Computed values

Q: What does PET-OMat-S (machine-learned potential) give for a titanium substitutional on scandium in hexagonal ScCu3Ga2 (P63/mmc) (on 1 of 6 sublattice sites)?
A: The substitutional energy is 0.69 eV.

Q: What does r²SCAN+D4 give for a neutral zinc antisite on the cadmium site (site 2 of 2) in tetragonal ordered Mg0.25Cd0.5Zn0.25S (I-4) (32 atoms per supercell)?
A: The theoretical widest gap in the density of states around E_F is 2.341 eV and the theoretical energy gap between occupied and unoccupied states is 2.341 eV.

Task: estimate the DFT (PBEsol) result for the hexagonal La2Zn6Ge3(10-10) surface (P-62m) (thickness t = 19.7 Å).
Answer: specific surface energy 1.16 J/m²

Task: estimate the DFT (PBEsol) result for tetragonal VW2Cr3 (P4/mmm).
Answer: average volume per atom 13.0 Å^3/atom

Task: estimate the r²SCAN+rVV10 result for YIr3 (C2/m).
Answer: formation enthalpy -0.62 eV atom⁻¹

Task: estimate the DFT (PBEsol) result for a neutral silicon vacancy defect (site 2 of 4) in tetragonal ordered Sn0.0625Ge0.125Si0.8125 (P-42m) (32 atoms per supercell).
Answer: average outward breathing displacement of the defect's nearest neighbours -0.337 Å and largest host-atom relaxation distance 0.502 Å

Q: What does rVV10 give for a gold substitutional on silver (11-fold site) in monoclinic La2Ag3Cu2 (C2/m) (on 1 of 12 sublattice sites) (remark: doubtful: it includes the strain energy of another functional's geometry)?
A: The substitutional energy is -0.78 eV.

Task: estimate the r2SCAN meta-GGA result for a phosphorus substitutional on gallium in SC16 GaAs (on 1 of 16 sublattice sites).
Answer: lattice constant a 6.962 Å, doped-site bond distance d_avg, averaged over the 4 nearest neighbours 2.509 Å and relative change in volume per atom -0.028 %

Task: estimate the MS-B86bl result for the hexagonal Y3CuAl3Si2(10-10) surface (P-62m) (thickness t = 17.8 Å).
Answer: theoretical band gap E_g 0.00 eV

Task: estimate the SOGGA result for a (110) film of TiCo2Si (about 8 Å thick) (remark: doubtful).
Answer: magnetization M 0.04 μB per atom

Task: estimate the r²SCAN+SOC result for L12 DyAl3.
Answer: density of states within about 0.2 eV of the Fermi energy 1.175 states/eV per atom, largest on-site spin moment 4.587 Bohr magnetons and largest magnitude of the atomic orbital moment μ_L 0.987 Bohr magnetons

Q: What does DFT-LDA give for the orthorhombic Ca2Zn3Ge(110) surface (Pmc21) (thickness t = 3.8 Å)?
A: The density of states within about 0.2 eV of the Fermi energy is 0.935 states/eV per atom.